{"formula": "thallium lithium indium chloride (Tl₂LiInCl₆)", "sg": "P3̄m1", "case": "6 GPa", "xc": "PET-OMat-S (machine-learned potential)", "volume [Å³ per atom]": 22.5}
{"formula": "HfZrO4", "sg": "Pmmn", "case": "+1% biaxial strain in the (001) plane", "xc": "vdW-DF-cx", "remark": "doubtful", "hole mass (harmonic mean over directions) [m_e]": 1.467}
{"formula": "SnPb2Ge3", "sg": "I-4m2", "xc": "MACE-MPA-0 (machine-learned potential)", "elastic constant C44 [GPa]": 17.35}
{"formula": "K₂BaGeO₄", "sg": "I4̄", "case": "12 GPa", "xc": "PET-OMat-S (machine-learned potential)", "volume [Å³ per atom]": 16.3}
{"formula": "Ag-In compound AgIn", "sg": "P6̄m2", "xc": "DFT-r2SCAN", "volume [Å³ per atom]": 20.6}
{"formula": "Ge₅C₃", "sg": "P3m1", "case": "12 GPa", "xc": "GFN1-xTB (tight binding)", "density of states within about 0.2 eV of the Fermi level [states/eV per atom]": 0.322}
{"formula": "ZrNbSiGe", "sg": "Pmm2", "xc": "PET-OMat-S (machine-learned potential)", "volume [Å³ per atom]": 17.7}
{"formula": "Zn₄SO₇", "sg": "F4̄3m", "xc": "PET-MAD-S 1.6 (machine-learned potential)", "volume [Å³ per atom]": 11.5}
{"formula": "SiO₂", "sg": "P6₂22", "case": "+0.5% uniaxial strain parallel to [0001]", "xc": "BKS (force field)", "energy relative to the unstrained cell [meV/atom]": 0.112, "uniaxial stress, positive in tension [GPa]": 0.522}
{"formula": "IrCu", "sg": "P-6m2", "case": "+1.5% biaxial strain in the (0001) plane", "xc": "PET-OMat-S (machine-learned potential)", "lowest optical phonon at the zone centre (negative if imaginary) [cm⁻¹]": 88.00}
{"formula": "GeSe", "case": "sheet, both in-plane lattice constants changed by -1.5%", "xc": "DFT (LDA)", "electron affinity [eV]": 3.59}
{"formula": "Co3Cu3Sb2", "sg": "P-4m2", "xc": "MACE-MPA-0 (machine-learned potential)", "shear modulus (Hill average) [GPa]": 52.08, "Young's modulus (Hill average) [GPa]": 138.9, "elastic constant C11 [GPa]": 189.9, "elastic constant C12 [GPa]": 108.3, "elastic constant C13 [GPa]": 113.4, "elastic constant C33 [GPa]": 201.7}
{"formula": "cadmium manganese titanium oxide (CdMnTi₂O₆)", "sg": "R3", "xc": "DFT-PBE", "formation energy [eV per atom]": -2.35}
{"formula": "Ru-Ir-Pt-Ni compound RuIrPtNi", "sg": "Pmmm", "xc": "vdW-DF-cx", "volume [Å³ per atom]": 13.4}
{"formula": "tungsten molybdenum silicide (W₂MoSi₆)", "sg": "C222", "case": "under biaxial strain of -0.8% in the (100) plane", "xc": "DFT-r2SCAN", "energy relative to the unstrained cell [meV/atom]": 3.064, "mean in-plane stress, positive in tension [GPa]": -4.551}
{"formula": "Ti₂Mo₂CN₃", "sg": "P3m1", "xc": "rev-vdW-DF2", "remark": "doubtful", "net magnetic moment [μB per atom]": 0.11}
{"formula": "magnesium oxide (MgO)", "sg": "Fm3̄m", "case": "+3% uniaxial strain parallel to [111]", "xc": "DFT-PBE", "lattice constant a [Å]": 4.286, "density [g/cm³]": 3.402, "mean distance to the nearest neighbour [Å]": 2.143, "shortest distance from Mg to its first shell of neighbours [Å]": 2.143, "longest distance from Mg to its first shell of neighbours [Å]": 2.143, "mean transverse strain [%]": -0.363, "measured": "unstrained MgO (periclase, Fm-3m): density 3.57 g/cm³ (ceramic, 298 K); unstrained MgO (rock salt, Fm-3m): a = 4.216 Å (powder, 298 K, X-ray diffraction)"}
{"formula": "tungsten molybdenum silicide (WMoSi₄)", "sg": "Cmmm", "case": "under biaxial strain of -1.5% in the (100) plane", "xc": "PET-OMAD-S (machine-learned potential)", "energy relative to the unstrained cell [meV/atom]": 10.31, "mean in-plane stress, positive in tension [GPa]": -8.604}
{"formula": "WNbV2O8", "sg": "Cmmm", "xc": "PET-OMat-S (machine-learned potential)", "remark": "doubtful: it relaxed to a cell whose proportions differ from the given one's by over 8%", "shear modulus (Hill average) [GPa]": 62.90, "Young's modulus (Hill average) [GPa]": 170.9}
{"formula": "magnesium zinc oxide (MgZn₄O₅)", "sg": "R3m", "case": "-2.25% (0001) biaxial strain, out-of-plane dimension fixed", "xc": "DFT-PBE", "energy relative to the unstrained cell [meV/atom]": 13.85, "mean in-plane stress, positive in tension [GPa]": -7.341}
{"formula": "strontium calcium zirconium oxide (SrCaZr₂O₆)", "sg": "P4/mmm", "xc": "DFT-HSE06", "calculated smallest direct gap [eV]": 4.894}
{"formula": "Ga₂PAs", "sg": "P4̄m2", "case": "under biaxial strain of +0.5% in the (100) plane", "xc": "DFT-PBEsol", "hole mass (harmonic mean over directions) [m_e]": 0.138, "energy relative to the unstrained cell [meV/atom]": 0.553, "mean in-plane stress, positive in tension [GPa]": 0.830}
{"formula": "hafnium tungsten nitride (HfWN₂)", "sg": "P3m1", "xc": "SevenNet-0 (machine-learned potential)", "remark": "without LO-TO splitting", "highest zone-center phonon frequency [cm⁻¹]": 755}
{"formula": "indium gallium aluminum antimonide (In₂GaAlSb₄)", "sg": "P4̄m2", "xc": "DFT-PBE", "formation energy [eV per atom]": -0.13}